Calculated properties

Au-Ga-Sn compound Au2Ga2Sn in P-3m1 by r2SCAN => ΔEf -0.13 eV atom⁻¹